Simulation summary

- La12Ag3CuGe4S28 (P3): r2SCANh formation energy per atom -1.83 eV/atom
- Sc2BiSe (P6_3/mmc): r2SCAN+rVV10 formation energy per atom -1.34 eV/atom
- Tl3BiTe2 (I4/mmm): r2SCAN+rVV10 formation energy per atom -0.10 eV/atom
- UMoO5 (Pcca): r2SCAN+U formation energy per atom -2.75 eV/atom